Calculated properties

Q: What does rev-vdW-DF2 give for N2O adsorbed on Mo(110) precovered with 2.3 (Cp) per nm² (1.75 nm² cell) (remark: an adsorbed state may be short-lived; it may split as it lands)?
A: The shortest adsorbate-to-substrate N–Mo bond distance is 2.06 Å, the shortest adsorbate-to-substrate O–Mo bond distance is 2.00 Å, the internal N-N bond length of the adsorbate is 1.35 Å and the nitrogen–oxygen bond length in the adsorbate is 1.47 Å.

Q: What does PBEsol give for the band of the antisymmetric Ge-H stretch of GeH3 bonded to Ge (2 modes per cell) at the reacting site after the step Ge2H6(g) → Ge2H5* + H* (at the two atoms of one dimer (bare Ge and bare Ge)) on otherwise H-covered Si(001)-2×1 (2.4 nm² cell) (remark: the product may have lower forms)?
A: The intensity-weighted band centre (harmonic) is 2089 cm-1.

Q: What does r2SCAN+rVV10 give for the etch step CH2F2(g) → CH2F (on 1 Hf and 1 O) + F (on 2 Hf), with the surface's Hf-O parted (CH2F2 breaking its C-F bond) on bare monoclinic HfO2(001) (1.06 nm² cell) (remark: the surface is metastable, as it has a lower form)?
A: The interatomic F-C distance in the activated complex (bond cleaved by the reaction) is 2.14 Å and the ν<sub>imag</sub> of the transition state (lower bound) is 350 cm-1.

Q: What does HSE06 on r2SCAN geometries give for an O atom (bonded to 1 In, 2 Ga and 1 Zn at 1.92 to 2.35 Å) in amorphous In-Ga-Zn oxide (In:Ga:Zn = 2:1:2) (defect-free, quenched sample 5) (remark: such values missed their lab check; a learned potential made the glass)?
A: The ¹⁷O NMR quadrupolar coupling parameter C_Q is 2.53 MHz.

Q: What does rev-vdW-DF2 give for the band of the Ge-H stretch of GeH bonded to three Ge (one mode per cell) at the reacting site after the step GeH4(g) → GeH3* + H* (at the two atoms of one dimer (bare Ge and bare Ge)) on clean Ge(001)-(2×1) surface (supercell cross-section 2.6 nm²) (remark: the product may have lower forms)?
A: The harmonic frequency ω is 1939 cm-1.

Task: estimate the rev-vdW-DF2 result for the band of the Si-O stretch of OH bonded to Si (mixed with the bend of OH bonded to Si; motion of the slab's own bonds; the lower in wavenumber of 2 such; one mode per cell) at the reacting site after the step Hf-O-H* + SiMe3(NMe2) → Hf-O-SiMe3* + HNMe2 (earlier: HfCl4 binds at O-H and loses Cl as HCl, then H2O replaces the grafted group's Cl with OH, releasing HCl (three times)) on low-cristobalite SiO<sub>2</sub>(101) (single-silanol coverage: 4.9 nm⁻²) (supercell cross-section 1.6 nm²) (remark: another conformer than in r2SCAN+rVV10; the product may have lower forms).
Answer: average bond length for the stretching mode 1.644 Å

Q: What does PBEsol ΔSCF on HSE06 geometries give for an O atom (bonded to 1 Si at 1.56 Å and 1 Hf at 2.00 Å with an angle of 126°; 4.0 Å from the defect's centre; 0.1 Å into the amorphous HfO2 from the SiO2/HfO2 interface nearest the channel's upper face) at an O vacancy (charge 0; 3.5 Å into the amorphous HfO2 from the SiO2/HfO2 interface nearest the channel's upper face) in a stack of HfO<sub>2</sub>/SiO<sub>2</sub>/Si(001) (remark: atoms' shifts narrowly missed their lab check; one small model of the interface)?
A: The O 1s core-level shift relative to the same atom in the defect-free structure is -0.02 eV, the ΔE<sub>B</sub>^initial(O 1s) vs. the same atom without the defect is 0.00 eV and the screening part of the defect-induced O 1s core-level shift (same atom, with vs. without the defect) is -0.02 eV.

Q: What does r2SCAN+rVV10 give for an O vacancy near the interface of amorphous Al2O3 on SnO(001) (7.6 Å into the SnO from interface 1, total charge 0, reaction: the O vacancy + H2 → 2 H on its cations) (remark: one path at one site in one model; not checked against measurements)?
A: The E<sub>IS</sub> relative to neutral site + H<sub>2</sub>(g) is 1.11 eV, the apparent reaction barrier measured from the isolated neutral site and gaseous H<sub>2</sub> is 1.36 eV and the final-state energy relative to the isolated neutral site and gas-phase H<sub>2</sub> is 0.35 eV.

Q: What does HSE06 on r2SCAN geometries give for an In atom (bonded to 6 O; 2.73 Å from the defect) at interstitial H (charge +1; as a hydroxyl; nearest metals In at 2.5 Å, In at 2.7 Å, In at 2.7 Å, In at 2.8 Å and In at 2.9 Å) in amorphous In-Ga oxide (In:Ga = 2:1) (remark: such values missed their lab check, which had only other elements; a learned potential made the glass)?
A: The ¹¹⁵In quadrupole coupling C_Q (eQV_zz/h) is -259 MHz.

Task: estimate the PBEsol ΔSCF on r2SCAN+rVV10 geometries result for a surface Zr atom (bonded to 6 O, and to S of the adsorbate; 1.1 Å below the adsorbate-free surface's top heavy atom) beside intact adsorbed BuSH on clean monoclinic ZrO<sub>2</sub>(-111) surface (0.75 nm⁻² coverage) (remark: its lab check passed, but had no case like this; at best metastable, as a reacted form is lower; less sure for a transition metal in a compound).
Answer: Zr 3d5/2 CLS relative to the substrate component 0.05 eV

Task: estimate the LDA result for a perovskite SrZrO<sub>3</sub> supercell of 8 formula units with 1 Zr replaced by Al and another 1 by Ta (lowest-energy arrangement among those sampled, no residual stress, space group P-1, pseudocubic axes a ≤ b ≤ c, single domain, 0 K, constant-strain conditions) (remark: not checked against measurements).
Answer: effective k value along c over ±1 MV/cm 48.5, ΔP<sub>c</sub> at 1 MV/cm 4.20 μC/cm2 and volumetric capacitive energy density at 1 MV cm⁻¹ along c 2.09 J/cm³

Q: What does harmonic transition-state theory on optB88-vdW//rev-vdW-DF2 give for the reaction Ti(N(CH3)2)2Cl2* → Ti(N(CH3)2)Cl2* + N(CH3)2* on Si-terminated C54-TiSi2(111) precovered with 7.3 CH3 per nm² (cell cross-section 1.36 nm^2) (remark: the same calculation in rev-vdW-DF2 missed its lab check on clean surfaces' barriers; the layer has a lower arrangement that the search missed; the surface itself rearranges; counts from the reactant's rearranged layer; the top may be too high, as its layer is in a higher form than the reactant's; may include a further rebuilding of the surface; a lower path, on which other bonds change too, may exist; may be too fast, as any rise to the separated fragments isn't counted)?
A: The common logarithm of the reaction probability per surface collision from the gas phase at 300 °C, layer blocking not included is -32.6.

Task: estimate the binary-encounter-Bethe (BEB) theory on G0W0 levels//ωB97X-D3(BJ) result for gaseous AlF(OH) (name: fluoro(hydroxo)aluminium) (remark: not checked against measurements).
Answer: Maxwellian-averaged ionization rate coefficient at an electron temperature of 2 eV 1.6e-16 m³/s, Maxwellian-averaged ionization rate coefficient at an electron temperature of 3 eV 1.2e-15 m³/s, Maxwellian-averaged ionization rate coefficient at an electron temperature of 5 eV 7.4e-15 m³/s and Maxwellian-averaged ionization rate coefficient at an electron temperature of 10 eV 3.8e-14 m³/s

Q: What does r2SCAN+rVV10 give for an anatase cell of 16 TiO<sub>2</sub> units in which bismuth replaces 1 of the titanium atoms and fluorine replaces 1 of the oxygen atoms (stress-free P1 structure, lowest-energy arrangement identified) (remark: not checked against measurements; functionals give different space groups)?
A: The ECN of Bi is 5.8, the maximum bismuth offset with respect to its site in the ideal structure is 0.04 Å, the maximum oxygen offset with respect to its site in the ideal structure is 0.52 Å and the maximum fluorine offset with respect to its site in the ideal structure is 0.75 Å.

Q: What does r2SCAN+rVV10//rev-vdW-DF2 give for SiF<sub>2</sub>I* → SiFI* + F* on the Mo/Si-terminated (110) surface of tetragonal MoSi<sub>2</sub> (remark: the same calculation in rev-vdW-DF2 missed its lab check)?
A: The reaction barrier measured from the adsorbed reactant is 1.04 eV.

Task: estimate the ωB97X-D3(BJ) result for the transition state of the gas-phase oxidative addition RhCp(CO) + HF → RhHCpF(CO) (singlet path).
Answer: imaginary-mode wavenumber (magnitude) 1122 cm-1 and overall charge on the first reactant's atoms by Hirshfeld (stockholder) partitioning 0.24 e